DFT results

[ωB97M-V//r²SCAN+rVV10] amorphous SiO₂ with 4.1 OH/nm², reaction O-[C8H11O2Si]* + MoO2Cl2 → O-MoOCl2(O[C8H11O2Si])* at a full inhibitor layer of trimethoxy(phenyl)silane (bound by SiPh(OMe)3 + H* → SiC8H11O2* + CH4O; 2.1 per nm²), surface cell area 1.45 nm² (remark: not checked against measurements; one patch of a glass that a learned potential made; the slab has a lower form): apparent activation energy relative to the separated reactants = 0.77 eV, reaction barrier from the adsorbed state = 1.57 eV, reaction energy before product desorption, relative to the separated reactants = -0.58 eV